tetragonal Cr<sub>2</sub>NiAu in P4/mmm; r2SCAN; net magnetic moment: 0.00 μB/atom
trigonal Ge<sub>2</sub>Ga<sub>2</sub>S<sub>5</sub> in P-3m1, biaxial ε<sub>∥</sub> = -3.6%, (0001) plane; r2SCAN+rVV10; theoretical band gap: 0.00 eV